- As dangling bond (backed by two Ga and one As) with added NH2 near the interface of Al2O3 on As-terminated GaAs(001), within GaAs at 1.2 Å from interface 2, formed by Al$_{2}$O$_{3}$ and the lower GaAs(001) surface terminated by arsenic: r2SCAN (remark: one site in one model; one charge is only metastable; a lower structure may be missing; the passivant also bonds to other atoms; the same calculation in HSE06 missed its lab check) 0/-1 trap level above the GaAs valence band edge 0.95 eV, -1/-2 trap level above the GaAs valence band edge 1.09 eV
- near-interface H_i at the GaAs(110)/HfO$_{2}$ interface, 0.0 Å into the GaAs from interface 2, the lower (110) face of GaAs against HfO2, bonded to 1 H at charge +1, bonded to 1 Hf at charge -1: r2SCAN (remark: one site in one model; one charge is only metastable; the defect moves or rebonds away from this site; the same calculation in HSE06 missed its lab check) +1/0 trap level above the GaAs valence band edge 0.97 eV